DFT results

We ran DFT (r2SCAN) on TiGaO3 (R3c) and found that its net magnetic moment μ is 0.2 μB per atom.
We ran optPBE-vdW on MnGaAl<sub>3</sub> (Imma, No. 74) (+0.75% (001) biaxial strain) and found that its net magnetic moment μ is 0.1 μB per atom.
We ran DFT (r2SCAN) on MgMn<sub>2</sub>Hg<sub>2</sub>Te<sub>5</sub> (Cm, No. 8) (at the lattice parameters of MgCd<sub>2</sub>Hg<sub>2</sub>Te<sub>5</sub>) and found that its net magnetic moment μ is 1.0 μB per atom.
When SrCuO2 (Cmcm) is calculated with HISS, the net magnetic moment μ is 0.2 μB per atom.